{"compound": "Mg4Cd4S7Se", "space_group": "P3m1, trigonal", "system": "at the lattice parameters of Mg4Zn4S7Se", "method": "GLLB-SC", "calculated minimum direct band gap [eV]": 3.664}
{"compound": "Ni2AgCuSn4", "space_group": "P-3m1, trigonal", "method": "DFT (PBEsol)", "B0 [GPa]": 104}
{"compound": "uranium arsenide", "space_group": "P6_3/mmc, hexagonal", "system": "initial structure: NiAs type", "method": "mTASK", "magnetic moment [μ_B/atom]": 1.50}
{"compound": "BaCaSn2O6", "space_group": "P4/mmm, tetragonal", "method": "GW (G0W0 from HSE06)", "calculated E_gap [eV]": 3.62}
{"compound": "HfFe2B2", "space_group": "I4/mmm", "method": "mBEEF", "average volume per atom [Å3/atom]": 10.2}
{"compound": "Pd2Rh2Cu", "space_group": "Cmcm, orthorhombic", "method": "DFT (PBEsol)", "average volume per atom [Å3/atom]": 13.5}
{"compound": "NiAg", "space_group": "Pmma", "system": "spins ferromagnetic", "method": "optB88-vdW", "near-Fermi-level density of states (DOS, window half-width ≈ 0.4 eV) [states/eV per atom]": 1.496, "spin polarization ratio near the Fermi energy [%]": -24.39, "maximum local spin moment [μ_B]": 0.245}
{"compound": "CuTeAsSe", "space_group": "R3m, rhombohedral", "method": "PET-MAD-S 1.6 (machine-learned potential)", "remark": "without LO-TO splitting", "highest phonon wavenumber at q = 0 (without LO–TO splitting) [cm-1]": 212}
{"compound": "C4H15B11Br6Pb", "space_group": "P-1", "method": "rVV10", "enthalpy of formation [eV/atom]": -0.30}
{"compound": "Ca4ZnCu5Sn2", "space_group": "Amm2, orthorhombic", "method": "r2SCAN meta-GGA", "mass per unit volume [g/cm^3]": 5.574, "mean NN distance [Å]": 2.784, "unit-cell parameter a [Å]": 8.815, "unit cell dimension b [Å]": 5.539, "unit-cell parameter c [Å]": 9.529, "⟨dNN⟩ (Sn site, 6-fold coordination) [Å]": 2.773}
{"compound": "Ba2UP2O10", "space_group": "C2/m", "system": "+2.25% biaxial strain in the (100) plane", "method": "DFT (PBEsol)", "E(ε) − E(0) [meV per atom]": 3.796, "average of the two in-plane principal stresses (tension taken as positive) [GPa]": 1.671}
{"compound": "TlInCdGeTe4", "space_group": "I222, orthorhombic", "method": "DFT (PBEsol)", "average volume per atom [Å3/atom]": 29.6}